CdZn5Se4Te2 (space group P31m) by WC (remark: doubtful: it includes the strain energy of another functional's geometry) => E_f -0.56 eV atom⁻¹
Al2BP3 (space group Cm, #8), neutral Al-on-P antisite defect (site 2 of 6), 72-atom supercell, elemental reference states by HSE06 (remark: doubtful: it includes the strain energy of another functional's geometry) => formation energy 2.96 eV
B20 cobalt monosilicide (space group P213, #198), substitutional Fe impurity at the Si site, sublattice concentration 1/16 by r2SCAN+rVV10 => energy of substitution 1.56 eV
LaAuAl2 (space group C2/m) by r2SCAN => DOS within ~0.4 eV of E_F 0.495 states/eV per atom
Sc6SiSe5, (010) film, about 12 Å thick ({110} on the underlying cubic axes), with Y for the outermost Sc by PBEsol => DOS within ~0.2 eV of E_F 0.552 states/eV per atom
ordered Sn0.25Si0.25Ge0.5 (space group P3m1, #156) by PBEsol => cell parameter a 4.114 Å, unit-cell edge length c 13.57 Å
Ti6RhNi5 (space group C2/m), (100) surface, 6.4 Å film by PBEsol => theoretical energy band gap 0.00 eV
Pt7AlGe2 (space group I4/mmm), (100) surface, 4.0 Å film by N12 (remark: doubtful: it includes the strain energy of another functional's geometry) => specific surface energy 1.69 J/m²
FeNaCs2Br6 (space group I4/mmm, #139), substitutional Ra impurity at the Cs site, sublattice concentration 1/6 by AM05+U (remark: not the ground state) => cell spin magnetic moment 14 μ_B, largest atomic spin magnetic moment 4.110 μ_B
Sn2Ga3RhY3, thin film exposing the (10-10) face, around 12 Å in thickness, indices relative to the ordered structure's axes, outermost Sn exchanged for Ge by HSE12s => theoretical energy band gap 0.00 eV
NbCoP (space group Pnma), (010) surface, 5.4 Å film by HISS => theoretical energy band gap 0.00 eV
Sn6Ni4Y (space group I-42m, #121) by r2SCAN => mean atomic volume 19.4 Å³ per atom
ZnRuZr2 (space group P4/mmm, #123) by PET-MAD-S 1.6 (machine-learned potential) => mean atomic volume 17.9 Å³ per atom
IrLiRb2H6 (space group P-3m1, #164) by PET-OMat-S+D3(BJ) (machine-learned potential) => min. optical phonon freq. at Γ (imag. as negative) 37.71 cm-1
PdRh (space group P-3m1, #164), (10-10)-oriented surface, t_film = 9.4 Å by r2SCAN => DOS within ~0.2 eV of E_F 1.700 states/eV per atom
RuAsO4 (space group I41md, #109), substitutional N impurity at the O site (next to 2 As and 1 Ru), sublattice concentration 1/16 by HISS => DOS within ~0.4 eV of E_F 0.176 states/eV per atom
Ba2ZnSn (space group P21/m), (010) surface, 7.2 Å film by PBEsol => specific surface energy 0.58 J/m²
WAlO4 (space group Cmmm), B substituting for O (next to 1 Al and 2 W), 25% B by MN12-L => DOS within ~0.4 eV of E_F 0.301 states/eV per atom
TlHg2CsTeSe3 (space group P1, #1) by r2SCAN => onset energy of strong light absorption (abs. coeff. 10/μm) 2.052 eV, R at 589 nm 32.09 %, refractive index at a wavelength of 589 nm 3.492, extinction coefficient at 589 nm 0.624, refractive index at a wavelength of 193 nm 1.693, extinction coefficient at 193 nm 1.374
BiPd14Pt (space group Amm2, #38), neutral Pt-on-Pd antisite defect (site 7 of 7), 32-atom supercell, elemental reference states by r2SCAN+rVV10+SOC (remark: doubtful: it includes the strain energy of another functional's geometry) => formation energy 0.03 eV
WS2 (tungsten disulphide) (space group Pmn21, #31) by HSE06+D3(BJ) => theoretical energy band gap 0.00 eV [lab value: WS2 (P63/mmc): band gap 1.4 eV (bulk, indirect)]
Pt3Pd2Cu (space group P-3m1), (10-10) surface, 4.7 Å film by PBEsol => WF 5.51 eV
Rb2SbF5 (rubidium pentafluoroantimonate) (space group Cmcm, #63), substitutional Pb impurity at the Sb site, sublattice concentration 1/4 by B3LYP => theoretical maximum gap around the Fermi energy 4.385 eV, theoretical electronic gap between occupied and empty levels 1.951 eV, cell spin magnetic moment 1 μ_B, largest atomic spin magnetic moment 0.178 μ_B
Ag2Pd5 (space group C2/c, #15), (001)-oriented surface, t_film = 7.1 Å by r2SCAN => WF 4.67 eV